PBEsol with a finer k-mesh on r2SCAN+rVV10 geometries gives a shorted capacitor of polar (Pca21) Hf0.5Zr0.5O2 (001) between W(110) electrodes (8 cation planes thick, ordered alloy, bcc W strained to fit the film, abrupt single-domain model, polarization counted from cubic fluorite, with Ta in place of all the outermost cations and 1/2 O added for each outermost cation at its top interface, at the bottom electrode) (remark: the same calculation in r2SCAN+rVV10 missed its lab check; includes any change in the interface's bonding) a Δφ_Bn on switching P from pointing toward the electrode to pointing away from it of -0.39 eV. r2SCAN+rVV10 gives a shorted metal-ferroelectric-metal structure of Pca2_1 Hf0.5Zr0.5O2(001) with Mo(110) as top and bottom electrodes (8 cation planes thick, ordered alloy, bcc Mo strained to fit the film, abrupt single-domain model, polarization counted from cubic fluorite, with 1/2 O removed for each outermost cation at its top interface, at the top electrode) (remark: this method missed its lab check; includes any change in the interface's bonding) a Δφ_Bn on switching P from pointing toward the electrode to pointing away from it of 0.51 eV, an n-type SBH difference between polarization states (away from minus toward the electrode, scaled to large film thickness) of 0.54 eV and a screening length λ_eff of 0.044 Å. RPBE on r2SCAN+rVV10 geometries gives a short-circuited Pt(001)/PbTiO3(001)/Pt(001) capacitor with a tetragonal P4mm film (17 cation planes thick, ending in TiO2, fcc Pt strained to fit the film, abrupt single-domain model, with Nb in place of all the outermost cations at its top interface, at the top electrode) (remark: the same calculation in r2SCAN+rVV10 missed its lab check; includes any change in the interface's bonding) a Δφ_Bn on switching P from pointing toward the electrode to pointing away from it of -0.29 eV. TASK on r2SCAN+rVV10 geometries gives a shorted MIM capacitor with a wurtzite AlN(0001) dielectric and Rh(111) electrodes (idealized single-domain stack with sharp interfaces, film of 8 cation planes, its in-plane lattice imposed on cubic close-packed Rh) (remark: the same calculation in r2SCAN+rVV10 missed its lab check; includes any change in the interface's bonding) a Δφ_Bn on switching P from pointing toward the electrode to pointing away from it of 0.10 eV. LDA on r2SCAN+rVV10 geometries gives a shorted metal-ferroelectric-metal structure of Pca2_1 ZrO2(001) with Rh(111) as top and bottom electrodes (8-cation-layer monodomain film, abrupt interfaces, face-centered cubic rhodium strained to match, cubic fluorite as the polarization reference) (remark: the same calculation in r2SCAN+rVV10 missed its lab check; includes any change in the interface's bonding) a Δφ_Bn on switching P from pointing toward the electrode to pointing away from it of -0.34 eV. PBEsol with a finer k-mesh on r2SCAN+rVV10 geometries gives a shorted capacitor of wurtzite GaN (0001) between Ir(111) electrodes (8 cation planes thick, fcc Ir strained to fit the film, abrupt single-domain model) (remark: the same calculation in r2SCAN+rVV10 missed its lab check; includes any change in the interface's bonding) a Δφ_Bn on switching P from pointing toward the electrode to pointing away from it of -0.54 eV. PBEsol with a finer k-mesh on r2SCAN+rVV10 geometries predicts that the MoN/o-ZrO2/MoN stack in short circuit ((111)-oriented Pca2_1 film, Mo-terminated (0001) electrodes) (sharp-interface monodomain model, 6 cation planes, MoN (NiAs prototype) strained to the film's in-plane cell, cubic fluorite reference for P) (remark: the same calculation in r2SCAN+rVV10 missed its lab check; includes any change in the interface's bonding) has a Δφ_Bn on switching P from pointing toward the electrode to pointing away from it of 0.20 eV. PBEsol on r2SCAN+rVV10 geometries predicts that a shorted MIM capacitor with a wurtzite Al0.67Sc0.33N(0001) dielectric and Mo(110) electrodes (8 cation planes thick, ordered alloy with zigzag chains of the rarer cation, bcc Mo strained to fit the film, abrupt single-domain model, with 1 N added for each outermost cation at its top interface, at the bottom electrode) (remark: the same calculation in r2SCAN+rVV10 missed its lab check; an electrode reconstructed; includes any change in the interface's bonding) has a Δφ_Bn on switching P from pointing toward the electrode to pointing away from it of -0.16 eV. r2SCAN+rVV10 gives a shorted capacitor of polar (Pca21) Hf0.5Zr0.5O2 (111) between Ru(0001) electrodes (6 cation planes thick, ordered alloy, at +2% biaxial strain, hcp Ru strained to fit the film, abrupt single-domain model, polarization counted from cubic fluorite) (remark: this method missed its lab check; includes any change in the interface's bonding) a Δφ_Bn on switching P from pointing toward the electrode to pointing away from it of -0.18 eV, an n-type SBH difference between polarization states (away from minus toward the electrode, scaled to large film thickness) of -0.16 eV and a screening length λ_eff of -0.026 Å. PBEsol on r2SCAN+rVV10 geometries predicts that a shorted parallel-plate capacitor made of (0001)-oriented WZ Al0.67Sc0.33N and (111)-oriented, titanium-terminated TiN electrodes (8 cation planes thick, ordered alloy with zigzag chains of the rarer cation, rock-salt TiN strained to fit the film, single domain, with 1/3 N added for each outermost cation at its top interface, at the bottom electrode) (remark: the same calculation in r2SCAN+rVV10 missed its lab check; the electrode is strained by up to 5.6%; an interface reacted; carriers spilled into the film in r2SCAN+rVV10, so barriers and fields reflect a pinned band edge, not the interface; includes any change in the interface's bonding) has a Δφ_Bn on switching P from pointing toward the electrode to pointing away from it of -1.08 eV. TASK on r2SCAN+rVV10 geometries predicts that a shorted SrNbO3(001)/PbZr0.5Ti0.5O3(001)/SrNbO3(001) MFM stack (tetragonal P4mm ferroelectric, NbO2 electrode termination) (17 cation planes thick, ending in PbO, ordered alloy, cubic perovskite SrNbO3 strained to fit the film, abrupt single-domain model) (remark: the same calculation in r2SCAN+rVV10 missed its lab check; sensitive to spin; carriers spilled into the film in r2SCAN+rVV10, so barriers and fields reflect a pinned band edge, not the interface; includes any change in the interface's bonding) has a Δφ_Bn on switching P from pointing toward the electrode to pointing away from it of 0.61 eV. r2SCAN+rVV10 gives a shorted MIM capacitor with a wurtzite AlN(0001) dielectric and Mo(110) electrodes (single-domain slab with 8 cation planes, bcc molybdenum strained to fit it, atomically abrupt interfaces) (remark: this method missed its lab check; includes any change in the interface's bonding) a Δφ_Bn on switching P from pointing toward the electrode to pointing away from it of -0.63 eV, an n-type SBH difference between polarization states (away from minus toward the electrode, scaled to large film thickness) of -0.62 eV and a screening length λ_eff of -0.020 Å. spin-polarized r2SCAN+rVV10 on geometries relaxed without spin predicts that the NbN/o-HfO2/NbN stack in short circuit ((001)-oriented Pca2_1 film, Nb-terminated (111) electrodes) (d = 8 cation planes, B1-phase NbN strained to be commensurate with the film, one domain, abrupt junctions, P referred to the cubic fluorite parent phase) (remark: the same calculation in r2SCAN+rVV10 missed its lab check; includes any change in the interface's bonding) has a Δφ_Bn on switching P from pointing toward the electrode to pointing away from it of -0.65 eV. LDA on r2SCAN+rVV10 geometries predicts that a shorted MIM capacitor with a wurtzite AlN(0001) dielectric and Ir(111) electrodes (idealized single-domain stack with sharp interfaces, film of 8 cation planes, its in-plane lattice imposed on cubic close-packed Ir) (remark: the same calculation in r2SCAN+rVV10 missed its lab check; includes any change in the interface's bonding) has a Δφ_Bn on switching P from pointing toward the electrode to pointing away from it of -0.18 eV. TASK on r2SCAN+rVV10 geometries gives a shorted SrRuO3(001)/BaTiO3(001)/SrRuO3(001) MFM stack (tetragonal P4mm ferroelectric, RuO2 electrode termination) (17 cation planes thick, ending in BaO, cubic perovskite SrRuO3 strained to fit the film, abrupt single-domain model, with Sr in place of all the outermost cations at its top interface, at the top electrode) (remark: the same calculation in r2SCAN+rVV10 missed its lab check; sensitive to spin; includes any change in the interface's bonding) a Δφ_Bn on switching P from pointing toward the electrode to pointing away from it of 0.89 eV. PBEsol with a finer k-mesh on r2SCAN+rVV10 geometries predicts that a shorted capacitor of polar (Pca21) Hf0.5Zr0.5O2 (001) between Ti-ended TiN(111) electrodes (8 cation planes thick, ordered alloy, rock-salt TiN strained to fit the film, abrupt single-domain model, polarization counted from cubic fluorite, with Ti in place of all the outermost cations at its top interface, at the bottom electrode) (remark: the same calculation in r2SCAN+rVV10 missed its lab check; sensitive to spin; includes any change in the interface's bonding) has a Δφ_Bn on switching P from pointing toward the electrode to pointing away from it of 0.34 eV. LDA on r2SCAN+rVV10 geometries predicts that a shorted SrRuO3(001)/PbTiO3(001)/SrRuO3(001) MFM stack (tetragonal P4mm ferroelectric, SrO electrode termination) (TiO2-terminated film of 17 cation planes under -1% biaxial strain, cubic perovskite SrRuO3 electrodes coherently strained to the film, sharp interfaces, monodomain) (remark: the same calculation in r2SCAN+rVV10 missed its lab check; sensitive to spin; carriers spilled into the film in r2SCAN+rVV10, so barriers and fields reflect a pinned band edge, not the interface; includes any change in the interface's bonding) has a Δφ_Bn on switching P from pointing toward the electrode to pointing away from it of 1.44 eV. r2SCAN+rVV10 predicts that a capacitor stack at 0 V (film: wurtzite Al0.67Sc0.33N (0001), both electrodes: Hf (0001)) (8-cation-layer film, minority cations ordered in zigzag chains, hcp-Hf electrodes strained to the film lattice, monodomain) (remark: this method missed its lab check; an interface reacted; a band edge is near the Fermi level in r2SCAN+rVV10, so carriers may spill into the film; includes any change in the interface's bonding) has a Δφ_Bn on switching P from pointing toward the electrode to pointing away from it of -0.74 eV, an n-type SBH difference between polarization states (away from minus toward the electrode, scaled to large film thickness) of -0.72 eV and a screening length λ_eff of -0.030 Å. PBEsol with a finer k-mesh on r2SCAN+rVV10 geometries predicts that a metal-ferroelectric-metal stack of (001)-oriented Pca2_1 ZrO2 and Si-terminated NiSi2(001) at zero bias (thickness = 8 cation planes, misfit strain applied to the fluorite-type NiSi2 electrodes, abrupt interfaces and a single domain assumed, polarization w.r.t. nonpolar cubic fluorite) (remark: the same calculation in r2SCAN+rVV10 missed its lab check; the electrode is strained by up to 5.8%; an electrode reconstructed; includes any change in the interface's bonding) has a Δφ_Bn on switching P from pointing toward the electrode to pointing away from it of 0.10 eV. spin-polarized r2SCAN+rVV10 on geometries relaxed without spin predicts that the RuO2/o-Hf0.5Zr0.5O2/RuO2 stack in short circuit ((001)-oriented Pca2_1 film, O-terminated (100) electrodes) (8 cation planes thick, ordered alloy, rutile RuO2 strained to fit the film, abrupt single-domain model, polarization counted from cubic fluorite) (remark: the same calculation in r2SCAN+rVV10 missed its lab check; sensitive to spin; includes any change in the interface's bonding) has a Δφ_Bn on switching P from pointing toward the electrode to pointing away from it of 1.72 eV. PBEsol on r2SCAN+rVV10 geometries predicts that a metal-ferroelectric-metal stack of (111)-oriented Pca2_1 Hf0.5Zr0.5O2 and Si-terminated CoSi2(111) at zero bias (6 cation layers thick, ordered alloy, fluorite-type CoSi2 strained to match the film, abrupt interfaces, single domain, polarization referenced to cubic fluorite) (remark: the same calculation in r2SCAN+rVV10 missed its lab check; includes any change in the interface's bonding) has a Δφ_Bn on switching P from pointing toward the electrode to pointing away from it of -0.04 eV. RPBE on r2SCAN+rVV10 geometries predicts that a short-circuited Pt(001)/BaTiO3(001)/Pt(001) capacitor with a tetragonal P4mm film (25 cation planes thick, ending in TiO2, fcc Pt strained to fit the film, abrupt single-domain model) (remark: the same calculation in r2SCAN+rVV10 missed its lab check; carriers spilled into the film in r2SCAN+rVV10, so barriers and fields reflect a pinned band edge, not the interface; includes any change in the interface's bonding) has a Δφ_Bn on switching P from pointing toward the electrode to pointing away from it of 0.52 eV.